Computed values

At the LDA level, an atomically thin sheet of WSSe (space group P-3m1) (3 layers) (remark: doubtful) shows an ionisation energy of 5.4 eV.
At the WC level, Si-III (110) (7.0 Å film, hydrogen-capped) shows an ionisation energy of 4.7 eV.